hexagonal AgCN (P6mm); PBEsol+D3(BJ) (remark: doubtful: it relaxed to a cell whose proportions differ from the given one's by over 8%); elastic stiffness coefficient c44: -0.63 GPa
Ne (Fm-3m), at 4 GPa; r2SCAN+D3(BJ); Hill-averaged shear modulus G_H: 10.16 GPa; E_Hill: 27.02 GPa; elastic stiffness coefficient c11: 33.64 GPa; elastic stiffness coefficient c12: 22.88 GPa; elastic stiffness coefficient c44: 15.52 GPa
monoclinic Hf3ZrC2 (Pm); SevenNet-l3i5 (machine-learned potential); average volume per atom: 17.1 Å³/atom
orthorhombic CdPbCu4O6 (Pmm2), using the CaCdCu4O6 cell parameters; DFT-PBEsol; density of states within about 0.4 eV of the Fermi energy: 0.341 states/eV per atom
tetragonal ZrTiZnGa (I-4m2); v2-sregTM; computed energy gap: 0.00 eV
BaYCuNiO5 (P4mm); PBEsol+DMFT; maximum PM-phase persistent d-shell moment: 1.027 μB; highest instantaneous on-site magnetic moment of the d electrons: 1.529 μB; mass enhancement m*/m: 3.362
monoclinic Rb2Na2AuBr2Cl (P2/m); DFT (LDA); average volume per atom: 31.0 Å³/atom
hexagonal Mn3Ge; MS-PBEl; net magnetic moment μ: 2.45 Bohr magnetons per atom; vs measured: Mn3Ge (D0_22, I4/mmm): saturation moment per atom 0.23 μB (298 K, composition Mn3.4Ge)
hexagonal AlB5N5P (P-6m2); MGGAC; computed energy gap: 0.72 eV
rhombohedral PtPd3Ga4 (R3); SevenNet-l3i5 (machine-learned potential); lowest zone-center optical phonon frequency (negative if imaginary): 71.82 cm^-1
cubic MnRuRhGe (F-43m); MACE-MPA-0 (machine-learned potential); bulk modulus B_0: 233 GPa
hexagonal Ti2Rh2GaAl (P-6m2); DFT-PBEsol (remark: without LO-TO splitting); maximum zone-center phonon frequency (no LO-TO splitting): 339 cm^-1
rhombohedral C5N4 (R3c), under 1 GPa pressure; GLLB-SC (remark: doubtful); electron effective mass m*: 2.33 m_e
orthorhombic TiPtSi2 (Pmmm); DFT-PBEsol; density of states within about 0.2 eV of the Fermi energy: 0.544 states/eV per atom; mean carrier speed at the Fermi energy: 4.472 10⁵ m/s; Hill-averaged shear modulus G_H: 34.31 GPa; E_Hill: 96.68 GPa; ν_VRH: 0.409; longitudinal acoustic velocity (polycrystalline average): 5.000 km s⁻¹
rhombohedral Y4Ag2ZnGa (R-3m); DFT (LDA); density of states within about 0.2 eV of the Fermi energy: 0.946 states/eV per atom
tetragonal Cs2GeBr4 (I4/mmm); DFT-HSE06; average volume per atom: 39.9 Å³/atom